When the reaction [C4H12NSi]* + Ru(cymene)(chd) → [C4H12NSi]Ru(cymene)* + chd (Ru(cymene)(chd) = (1,3-cyclohexadiene)(p-cymene)ruthenium) at a full inhibitor layer of bis(dimethylamino)dimethylsilane (bound by SiMe2(NMe2)2 + H* → SiC4H12N* + C2H7N; 0.7 per nm²) on model SiOCH: methylated a-SiO2, 2.8 Si-CH3 nm⁻², 1.4 OH nm⁻² (surface cell area 1.45 nm², p = 10 Pa) is calculated with transition-state theory on HSE06-D3(BJ)//r²SCAN+rVV10 (remark: not checked against measurements; from a constrained structure, not a true saddle; one patch of a glass that a learned potential made; the products lie above the transition state; the slab may have a lower form; the top may be a constrained point on the way into the layer; with estimated vibrations), the log10 of the net rate per site in s⁻¹, ignoring competing reactions (150 °C) is -23.7, the log10 of the net rate per site in s⁻¹, ignoring competing reactions (250 °C) is -19.6 and the log10 of the net rate per site in s⁻¹, ignoring competing reactions (350 °C) is -16.9.